Simulation summary

Pb2Be4S3Se3 in #156
functional: PET-MAD-S 1.6 (machine-learned potential)
remark: without LO-TO splitting
ω_max(Γ): 541 cm-1